Computed values

[PBE+D3(BJ)] W4Se5Te3 [P3m1]: unit-cell parameter a = 3.360 Å, unit cell dimension c = 26.31 Å
[optB86b-vdW] AlCo₄Ti [F-43m], neutral cobalt on the aluminum site, 24-atom cell: N(E) within ~0.4 eV of EF = 1.313 states/eV per atom, spin polarization P close to the Fermi level = -40.43 %, total spin moment ms of the cell = 11.57 Bohr magnetons, largest local spin magnetic moment μ_spin = 1.334 Bohr magnetons